Simulation summary

Within DFT-HSE06, kotulskite (PdTe) in P63/mmc (-2.25% uniaxial strain along [0001]) (remark: without LO-TO splitting) is found to have a maximum zone-center phonon frequency (no LO-TO splitting) of 203 cm⁻¹.
GaIn3NSb3 in Pm, monoclinic was studied in DFT-PBEsol (remark: without LO-TO splitting), where its maximum zone-center phonon frequency (no LO-TO splitting) equals 462 cm⁻¹.